DFT results

| formula | symmetry | system | functional | remark | result |
|---|---|---|---|---|---|
| Mo3TaSe7Te | P3m1 | - | DFT (LDA) | - | density of electronic states g(E) within roughly 0.4 eV on either side of the Fermi level 0.236 states/eV per atom |
| InNiTlF6 | P312 | - | DFT-r2SCAN | doubtful: two programs disagree under PBEsol | hole effective mass (harmonic mean over directions) 4.875 m0 |
| Al3Ta2 | Cmcm | at 5 GPa | EAM (force field) | doubtful: it relaxed to a cell whose proportions differ from the given one's by over 8% | mean atomic volume 17 Å³ per atom |
| PoCl2 | P4/mmm | started as Pmmm | DFT (LDA) | - | density of electronic states g(E) within roughly 0.2 eV on either side of the Fermi level 0.529 states/eV per atom; average vF 7.773 10⁵ m/s; polycrystalline shear modulus in the Voigt-Reuss-Hill approximation 9.45 GPa; Hill-averaged Young's modulus 26.74 GPa; C11 99.51 GPa; C12 15.75 GPa |